[rev-vdW-DF2] scission of surface-bound CCHCHC into surface-bound CHCHC and a carbon adatom on Ir(211) (remark: a much lower path may exist): dTS(C–C) of the breaking bond = 1.73 Å, imaginary frequency of the transition state (magnitude, rigid slab) = 42 cm^-1, net QTAIM charge on the adsorbate in the transition state = -0.82 e, E_ZPE(TS) − E_ZPE(IS) = -0.06 eV